{"formula": "2H-tungsten telluride", "sg": "P6_3/mmc", "case": "freestanding sheet, 2 ML", "xc": "DFT (LDA)", "hole conductivity effective mass (directional harmonic mean) [m_0]": 0.402}
{"formula": "AsGeMgP", "sg": "I2_12_12_1", "xc": "LAK", "hole conductivity effective mass (directional harmonic mean) [m_0]": 0.276}
{"formula": "MgO2Sn", "sg": "Aem2", "case": "freestanding sheet, 2 ML", "xc": "rev-vdW-DF2", "remark": "doubtful", "hole conductivity effective mass (directional harmonic mean) [m_0]": 1.110}
{"formula": "β-InSe", "sg": "P63/mmc", "case": "sheet, 1 layer", "xc": "r²SCAN+D3(BJ)", "hole conductivity effective mass (directional harmonic mean) [m_0]": 3.763}
{"formula": "AgCuClBr", "sg": "P3m1", "xc": "DFT (LDA)", "remark": "doubtful: the gap is so narrow that the bands may be inverted", "hole conductivity effective mass (directional harmonic mean) [m_0]": 0.428}
{"formula": "2H-SSeW", "sg": "P6_3mc", "case": "freestanding sheet, 1-layer", "xc": "PBE+D3(BJ)", "hole conductivity effective mass (directional harmonic mean) [m_0]": 0.469}
{"formula": "RbLuOS", "sg": "R3m", "xc": "DFT (PBE)", "remark": "doubtful", "hole conductivity effective mass (directional harmonic mean) [m_0]": 0.573}
{"formula": "CdMgO8Si2Zn2", "sg": "C2/m", "xc": "PBE+D3(BJ)", "hole conductivity effective mass (directional harmonic mean) [m_0]": 1.121}